Calculated properties

Zn7MgSeTe7 [Cm], point defect V(Zn)^0 (site 1 of 7), 32-atom host supercell, chemical potentials taken from the elemental phases by r2SCAN => defect formation energy 2.63 eV
Ga3In5P6Sb2 [Fmm2], point defect V(Sb)^0, 32-atom host supercell, chemical potentials taken from the elemental phases by HSE06 (remark: doubtful: it includes the strain energy of another functional's geometry) => defect formation energy 2.91 eV
Al6PAs5 [C2], point defect V(As)^0 (site 3 of 3), 48-atom host supercell, chemical potentials taken from the elemental phases by HSE06 => defect formation energy 4.47 eV
Mo4SSe6Te [Pm], point defect V(Mo)^0 (site 3 of 4), 24-atom host supercell, chemical potentials taken from the elemental phases by rVV10 (remark: doubtful: the cell, or its vacuum, may be too small for this result) => defect formation energy 3.74 eV
W2SeTe3 [P-3m1], point defect W(Te)^0 (site 1 of 3), 48-atom host supercell, chemical potentials taken from the elemental phases by r2SCAN (remark: doubtful: it includes the strain energy of another functional's geometry) => defect formation energy 4.68 eV
Cr2VScO6 [R3], point defect H(i)^0, 40-atom host supercell, chemical potentials taken from the elemental phases by PBEsol => defect formation energy 0.94 eV
Tl2SeI4 [I4/mmm], point defect V(I)^0, 28-atom host supercell, chemical potentials taken from the elemental phases by SevenNet-0 (machine-learned potential) => defect formation energy 0.63 eV
IrRhCuSi [F-43m], neutral Cu-on-Rh antisite, 32-atom cell, from the pure elements by r2SCAN+SOC => defect formation energy 0.90 eV
AgSO4 [P-1], point defect O(i)^0, 36-atom host supercell, chemical potentials taken from the elemental phases by SevenNet-0 (machine-learned potential) => defect formation energy 1.09 eV
Ca2RuRh3Si4 [P-4m2], neutral Ru interstitial, 30-atom cell, from the pure elements by PBEsol => defect formation energy 1.89 eV
V3TaTe8 [P-6m2], neutral vanadium self-interstitial, 36-atom host supercell, chemical potentials taken from the elemental phases by MACE-MPA-0 (machine-learned potential) (remark: doubtful: it includes the strain energy of another functional's geometry) => defect formation energy 0.51 eV
ZnNi6Ti [P4/mmm], point defect V(Zn)^0, 32-atom host supercell, chemical potentials taken from the elemental phases by PBEsol => defect formation energy 2.64 eV
Nb6TaC3N4 [Cm], point defect V(Nb)^0 (site 4 of 6), 42-atom host supercell, chemical potentials taken from the elemental phases by HSE06 (remark: doubtful: it includes the strain energy of another functional's geometry) => defect formation energy 4.55 eV
GaAsS3Se [P1], point defect Se(S)^0 (site 2 of 3), 36-atom host supercell, chemical potentials taken from the elemental phases by PBEsol => defect formation energy 0.16 eV
Sr4ZnIn [P4/mmm], neutral Sr vacancy (4-fold site), 24-atom cell, from the pure elements by PBEsol (remark: doubtful: a label or description may not fit the structure that was computed) => defect formation energy 1.50 eV
La4SbP2Se [P2/m], point defect O(i)^0, 32-atom host supercell, chemical potentials taken from the elemental phases by vdW-DF2 (remark: doubtful: it includes the strain energy of another functional's geometry) => defect formation energy -3.84 eV